Computed values

Crystal & Space group & System & Method & Remark & Result \\
\hline
silver telluride Ag$_{3}$Te & Pm-3m & silver-site gold, 1 out of 24 & MS-PBEl & doubtful: it includes the strain energy of another functional's geometry & substitution energy 0.1 eV \\
iron iridium oxide FeIrO$_{4}$ & I4$_{1}$md & iron-site manganese, 1 out of 4 & r²SCAN & - & lattice constant a 6.278 Å; lattice constant c 6.046 Å; mean distance from the doped site to its 6 nearest neighbours 1.901 Å \\
MoSn$_{3}$S$_{4}$Te$_{4}$ & Cm & neutral molybdenum antisite on the tin site (3-fold site), supercell size: 24 atoms & r²SCAN & - & density of states within about 0.4 eV of the Fermi level 0.472 states/eV per atom \\
Sn$_{4}$S$_{7}$Te & Pm & tin-site indium (site 2 of 4), 12.5% In-doped & HSE06+D3(BJ) & doubtful: the average over energy may be far from the value at the Fermi level itself, and can even change the other way & density of states within about 0.4 eV of the Fermi level 0.215 states/eV per atom \\
V-Al compound V$_{2}$Al$_{3}$ & P4$_{1}$32 & (001) surface plane, 6.6 Å thick film & r²SCAN+D3(BJ)-ATM & - & density of states within about 0.2 eV of the Fermi level 0.871 states/eV per atom \\
MgTl2SiTeSe3 & Cm & - & HSE & - & energy of mixing from MgTl2SiTe4 and MgTl2SiSe4 in the I-42m structure 2.781 meV/atom \\
orthorhombic Ba2SiO4 & Pnma & Cr substituting for Si, 1 in 4 & r²SCAN+rVV10 & - & calculated gap between filled and empty levels 1.834 eV \\
gallium aluminum phosphide Ga$_{3}$AlP$_{4}$ & P3m1 & neutral gallium antisite on the phosphorus site (site 3 of 8), supercell size: 48 atoms & r²SCAN & doubtful & net spin moment of the cell 0.127 μB; largest spin moment on one atom 0.016 μB \\
Cs4BeP2 & R-3m & (10-10) surface, 8.6 Å film & r²SCAN & - & surface energy 0.3 J/m² \\
Ta-Al compound Ta$_{5}$Al$_{3}$ & Fmmm & neutral tantalum monovacancy (11-fold site), supercell size: 32 atoms & r²SCAN & - & density of states within about 0.4 eV of the Fermi level 0.500 states/eV per atom \\
barium platinum arsenide Ba$_{6}$PtAs$_{2}$ & C2/m & (010) surface plane, 9.2 Å thick film & DFT-LDA & - & density of states within about 0.2 eV of the Fermi level 0.721 states/eV per atom \\
Ga$_{5}$As$_{4}$Sb & I-4m2 & (100) surface plane, 4.1 Å thick film & r²SCAN & - & surface energy 0.5 J/m² \\